[r²SCAN] AgIn2Ir2Mg5 (space group P4/mbm): distance between the nearest magnesium and iridium atoms = 2.65 Å, distance between the nearest iridium and indium atoms = 2.79 Å, distance between the nearest magnesium and silver atoms = 2.96 Å
[r²SCAN] B2Ni7Sr3 (space group R-3m): distance between the nearest nickel and boron atoms = 2.01 Å, nearest-neighbour spacing d(Ni–Ni) = 2.52 Å, distance between the nearest strontium and nickel atoms = 2.96 Å
[r2SCAN+rVV10] KTlPaBr6 (space group P-31c): distance between the nearest protactinium and bromine atoms = 2.81 Å, distance between the nearest potassium and bromine atoms = 3.25 Å, distance between the nearest thallium and bromine atoms = 3.28 Å
[r2SCAN+rVV10] Bi2PtSr (space group Cmcm): distance between the nearest platinum and bismuth atoms = 2.69 Å, distance between the nearest strontium and bismuth atoms = 3.52 Å
[r²SCAN] AuHf2Rh5 (space group Pbam): distance between the nearest hafnium and rhodium atoms = 2.71 Å, nearest-neighbour spacing d(Rh–Rh) = 2.75 Å, distance between the nearest rhodium and gold atoms = 2.78 Å
[r2SCAN+rVV10] C9H16ClNO5 (space group P-1): distance between the nearest hydrogen and oxygen atoms = 0.97 Å, distance between the nearest hydrogen and nitrogen atoms = 1.03 Å, distance between the nearest carbon and hydrogen atoms = 1.08 Å, distance between the nearest carbon and oxygen atoms = 1.22 Å, nearest-neighbour spacing d(C–C) = 1.39 Å, distance between the nearest hydrogen and chlorine atoms = 2.15 Å
[r²SCAN] Ga4LiY (space group P-6m2): nearest-neighbour spacing d(Ga–Ga) = 2.55 Å, distance between the nearest lithium and gallium atoms = 2.80 Å, distance between the nearest yttrium and gallium atoms = 2.92 Å
[r²SCAN] Ga2Ge2Mg (space group P-3m1): distance between the nearest gallium and germanium atoms = 2.51 Å, distance between the nearest magnesium and germanium atoms = 2.88 Å
[r2SCAN+rVV10] BiHgI6Rb (space group P312): distance between the nearest mercury and iodine atoms = 3.02 Å, distance between the nearest bismuth and iodine atoms = 3.09 Å, distance between the nearest rubidium and iodine atoms = 3.58 Å
[r2SCAN+rVV10] C16H14O10 (space group P-1): distance between the nearest hydrogen and oxygen atoms = 0.97 Å, distance between the nearest carbon and hydrogen atoms = 1.08 Å, distance between the nearest carbon and oxygen atoms = 1.23 Å, nearest-neighbour spacing d(C–C) = 1.38 Å
[r²SCAN] IrNiRu (space group Ama2): distance between the nearest ruthenium and iridium atoms = 2.57 Å, distance between the nearest nickel and ruthenium atoms = 2.58 Å
[r²SCAN] Co2LaSn2 (space group C2/m): distance between the nearest cobalt and tin atoms = 2.58 Å, distance between the nearest lanthanum and cobalt atoms = 3.30 Å
[r2SCAN+rVV10] Cl6CuNaSn (space group P-31c): distance between the nearest tin and chlorine atoms = 2.46 Å, distance between the nearest copper and chlorine atoms = 2.50 Å, distance between the nearest sodium and chlorine atoms = 2.78 Å
[r²SCAN] Hf2N (space group I41/amd): distance between the nearest hafnium and nitrogen atoms = 2.22 Å
[r²SCAN] BMnTi (space group P-62m): distance between the nearest manganese and boron atoms = 2.15 Å, distance between the nearest titanium and boron atoms = 2.40 Å
[r2SCAN+rVV10] InK3Np2S6 (space group C2/m): distance between the nearest indium and sulfur atoms = 2.70 Å, distance between the nearest neptunium and sulfur atoms = 2.82 Å, distance between the nearest potassium and sulfur atoms = 3.15 Å